Computed values

- SmRuGe (P4/nmm, #129): r2SCAN Vzz at the Ru nucleus 4.23 ×10²¹ V/m², EFG asymmetry parameter η at the Ru site 0.00, Ru quadrupolar coupling magnitude 47.0 MHz, maximum ruthenium nuclear quadrupole resonance (NQR) frequency 14.1 MHz, Vzz at the Ge nucleus -1.21 ×10²¹ V/m², EFG asymmetry parameter η at the Ge site 0.00
- Ti(N3)Cl3 (P-1, #2): r²SCAN+rVV10 Vzz at the Ti nucleus 2.74 ×10²¹ V/m², EFG asymmetry parameter η at the Ti site 0.82, Ti quadrupolar coupling magnitude 16.4 MHz, maximum titanium nuclear quadrupole resonance (NQR) frequency 3.25 MHz
- BaC4O4 (I4/mcm, #140): r2SCAN Vzz at the Ba nucleus 6.77 ×10²¹ V/m², EFG asymmetry parameter η at the Ba site 0.00, Ba quadrupolar coupling magnitude 38.6 MHz, maximum barium nuclear quadrupole resonance (NQR) frequency 19.3 MHz, Vzz at the C nucleus 3.70 ×10²¹ V/m², EFG asymmetry parameter η at the C site 0.53
- YInGa2I6 (R3, #146): r²SCAN+rVV10 Vzz at the Y nucleus -0.112 ×10²¹ V/m², EFG asymmetry parameter η at the Y site 0.00, Vzz at the In nucleus 0.45 ×10²¹ V/m², EFG asymmetry parameter η at the In site 0.00, In quadrupolar coupling magnitude 8.45 MHz, maximum indium nuclear quadrupole resonance (NQR) frequency 1.41 MHz
- CsSnSbS3 (P2_1/m, #11): r²SCAN+rVV10 Vzz at the Sb nucleus -29.2 ×10²¹ V/m², EFG asymmetry parameter η at the Sb site 0.01, Sb quadrupolar coupling magnitude 383 MHz, maximum antimony nuclear quadrupole resonance (NQR) frequency 115 MHz
- Ni2Pd5 (C2/c, #15): r2SCAN Vzz at the Ni nucleus -2.53 ×10²¹ V/m², EFG asymmetry parameter η at the Ni site 0.10, Ni quadrupolar coupling magnitude 9.90 MHz, maximum nickel nuclear quadrupole resonance (NQR) frequency 4.96 MHz
- PbBeGeO4 (Cm, #8): r2SCAN Vzz at the Ge nucleus 3.06 ×10²¹ V/m², EFG asymmetry parameter η at the Ge site 0.64, Ge quadrupolar coupling magnitude 14.5 MHz, maximum germanium nuclear quadrupole resonance (NQR) frequency 2.34 MHz
- Zr11Co4In9 (Cmmm, #65): r2SCAN Vzz at the Co nucleus 4.45 ×10²¹ V/m², EFG asymmetry parameter η at the Co site 0.18, Co quadrupolar coupling magnitude 45.2 MHz, maximum cobalt nuclear quadrupole resonance (NQR) frequency 9.66 MHz